1. tetragonal F6 Hg1 Pb1 (No. 98): DFT (PBEsol) calculated density 8.31 g/cm³
2. cubic Ru2 W1 Zn1 (No. 225): DFT (r2SCAN) mean atomic volume 14.0 A^3/atom
3. orthorhombic Be4 Fe1 Nb1 (No. 65), no spin: DFT (r2SCAN) calculated density 5.18 g/cm³, cohesive energy of the solid 4.46 eV per atom, electronic DOS g(EF) 0.52 per eV per atom
4. Na5Mg3Mn2Se10 (C2/m): DFT (PBEsol) mean atomic volume 21.4 A^3/atom
5. HgCdS2 (I-42d): hybrid DFT (HSE06) computed band gap 1.25 eV
6. ThNiSn (F-43m): DFT (r2SCAN) ΔEf -0.73 eV per atom
7. monoclinic O4 Sb1 Ta1 (No. 15): DFT (PBE) ΔEf -2.22 eV per atom
8. orthorhombic Li1 S2 Sb1 (No. 25): DFT (r2SCAN) calculated density 3.49 g/cm³, cohesive energy of the solid 3.22 eV per atom
9. monoclinic F3 Si1 (No. 12): rev-vdW-DF2 mean atomic volume 16.7 A^3/atom
10. monoclinic K1 O8 P2 Ta1 (No. 12): DFT (r2SCAN) calculated density 3.78 g/cm³, formation energy with respect to competing phases -6 meV per atom, cohesive energy of the solid 5.86 eV per atom
11. tetragonal Li1 N1 Ni2 (No. 123): DFT (r2SCAN) computed band gap 0.00 eV
12. CaPbF6 (Cmcm): hybrid DFT (HSE06) mean atomic volume 22.1 A^3/atom
13. orthorhombic Re1 Si1 Y1 (No. 62), (102) face: DFT (r2SCAN) E_surf 1.70 J/m²
14. trigonal Cl6 Pd1 Re1 (No. 163): hybrid DFT (HSE06) HSE06 band gap 2.59 eV
15. trigonal Cl6 Cr1 Mo1 (No. 162): r2SCAN+U+rVV10 calculated density 3.05 g/cm³, formation energy with respect to competing phases 52 meV per atom
16. monoclinic Hf1 Lu2 O6 Sr1 (No. 4), no spin: DFT (r2SCAN) mean atomic volume 13.3 A^3/atom
17. tetragonal Al4 Re3 Ta1 (No. 99): DFT (r2SCAN) computed band gap 0.00 eV
18. tetragonal In1 Li1 Mg2 Te4 (No. 82): r2SCAN+rVV10 calculated density 4.29 g/cm³, cohesive energy of the solid 3.12 eV per atom
19. ErPd2Pb Heusler compound: DFT (r2SCAN) gravimetric O2 uptake in the first step 1.7 %
20. triclinic Br1 Cl1 (No. 2): hybrid DFT (HSE06) computed band gap 1.86 eV
21. glaucochroite (CaMnSiO4): DFT (r2SCAN) calculated density 3.48 g/cm³, formation energy with respect to competing phases -6 meV per atom, cohesive energy of the solid 5.94 eV per atom; vs measured: density = 3.48 g/cm³ (glaucochroite)
22. rhombohedral Cs1 Hg3 O6 Sb1 (No. 148): r2SCAN+rVV10 ΔEf -1.00 eV per atom
23. monoclinic Cr1 F5 Sc1 (No. 15): r2SCAN+U+rVV10 computed Eg (direct) 2.86 eV
24. tetragonal K1 Ni1 O2 (No. 92): DFT (r2SCAN) magnetic moment 0.00 μB per atom
25. CuAl2-type CrSb2: DFT (PBE) calculated density 7.98 g/cm³, formation energy with respect to competing phases 155 meV per atom, cohesive energy of the solid 3.01 eV per atom, electronic DOS g(EF) 0.46 per eV per atom; vs measured: CrSb2 (loellingite, Pnnm): density = 7.25 g/cm³ (80 K)
26. monoclinic Ni2 Si2 Ti1 V1 (No. 11): hybrid DFT (HSE06) computed band gap 0.00 eV
27. monoclinic Br3 Lu3 S2 Te1 (No. 11), gap: HSE06, wavelength: 589, thickness: 500: r2SCAN+D4 with independent particles and HSE06's gap, at 589 nm refractive index n at 589 nm (below the direct band gap) 2.36, birefringence Δn at 589 nm for a photon energy below the direct gap 0.266
28. cubic As1 Be1 Cu1 (No. 216): HSEsol magnetic moment 0.00 μB per atom
29. KCaH3 (Pnma): hybrid DFT (HSE06) computed Eg (direct) 4.53 eV
30. rhombohedral Ag3 Bi2 K3 (No. 166): r2SCAN+rVV10 mean atomic volume 31.0 A^3/atom
31. RbAgPd2F6 (R32), transition: Néel: r2SCAN linear response Curie-Weiss temperature from linear response -848 K, magnon bandwidth from linear-response theory 286 meV, magnon velocity from linear response 107.6 km/s
32. cubic H6 Mg2 Ni1 (No. 225): DFT (PBE) magnetic moment 0.00 μB per atom